Calculations on a V_O–NH complex near the o-Hf0.5Zr0.5O2(100)/a-Al2O3 interface (0.7 Å from interface 1 on the amorphous Al2O3 side) with HISS (remark: one site in one model; shallow levels aren't counted) yield a stable charge state (EF at VBM of orthorhombic Hf0.5Zr0.5O2) of 2 e and a favoured charge state with the Fermi level at the conduction band edge of orthorhombic Hf0.5Zr0.5O2 of 0.00 e.